Compound & Case & Method & Remark & Log10 of the net rate per site in s⁻¹, ignoring competing reactions (150 °C) & Log10 of the net rate per site in s⁻¹, ignoring competing reactions (250 °C) & Log10 of the net rate per site in s⁻¹, ignoring competing reactions (350 °C) \\
\hline
a-HfO2 with a surface OH coverage of 6.7 per nm² & reaction O-H* + Hf(NO3)4 → O-Hf(NO3)3* + HNO3 at a full inhibitor layer of (dimethylamino)trimethylsilane (bound by SiMe3(NMe2) + H* → SiC3H9* + C2H7N; 2.5 per nm²), 1.19 nm² cell, gas at 10 Pa & transition-state theory on HSE06-D3(BJ)//r2SCAN+rVV10 & not checked against measurements; from a constrained structure, not a true saddle; one patch of a glass that a learned potential made; with estimated vibrations & -11.0 & -9.6 & -8.7 \\
a-SiO2 with a surface OH coverage of 4.1 per nm² & reaction O-H* + HfCp(NMe2)3 → O-Hf(C5H5)(NMe2)2* + HNMe2 (HfCp(NMe2)3 = (cyclopentadienyl)tris(dimethylamido)hafnium) at a full inhibitor layer of (dimethylamino)dimethyl(octyl)silane (bound by SiMe2(nOct)(NMe2) + H* → SiC10H23* + C2H7N; 2.8 per nm²), 1.45 nm² cell, gas at 10 Pa & transition-state theory on HSE06-D3(BJ)//r2SCAN+rVV10 & not checked against measurements; from a constrained structure, not a true saddle; one patch of a glass that a learned potential made; the final products' energy is unknown; the slab has a lower form; with estimated vibrations & -53.6 & -44.3 & -38.0 \\